r2SCAN run on intermetallic NiPt5Cu6 [Immm, orthorhombic] finished: electron occupation of the 3d subshell per nickel atom = 8.8, barycentre of the filled part of the Ni 3d band referenced to the Fermi energy = -1.77 eV, electron occupation of the 5d subshell per platinum atom = 9.2, barycentre of the filled part of the Pt 5d band referenced to the Fermi energy = -3.10 eV, electron occupation of the 3d subshell per copper atom = 9.7, barycentre of the filled part of the Cu 3d band referenced to the Fermi energy = -2.46 eV
r2SCAN run on intermetallic ZrRh4In3 [I4/mmm, tetragonal] finished: E_f = -0.69 eV/atom
GW (G₀W₀@r2SCAN) run on low cristobalite (silica) finished: theoretical Eg = 9.59 eV [experiment: SiO2 (amorphous): band gap 8.9 eV (approximate)]
r2SCAN run on Zr2Pd2Cu2InAl [P-4m2, tetragonal] finished: spectral width of the hyperbolic regime = 0.00 eV, interband ε2 averaged over 800–2500 nm = 28